1. benzaldehyde adsorbed on amorphous SiO2 with 4.1 Si-CH3 per nm², coverage 0.69 per nm², reacted: C8H9O (with CH3 from the surface, on Si): ωB97M-V//r²SCAN+rVV10 (remark: not checked against measurements; one small patch, and a learned potential made the glass; other products may be lower) adsorption energy of the reacted state relative to the gas-phase molecule (negative if exothermic) -2.00 eV
2. Sn(NMe2)4 adsorbed on bare Si(100), with buckled dimers (p(2×2)), coverage 0.85 per nm², reacted: split into SnC6H18N3 (on Si) and C2H6N (on Si), 1 Sn-N bond opened: rev-vdW-DF2//r²SCAN+rVV10 (remark: the same calculation in r2SCAN+rVV10 missed its lab check; other products may be lower) adsorption energy of the reacted state relative to the gas-phase molecule (negative if exothermic) -5.94 eV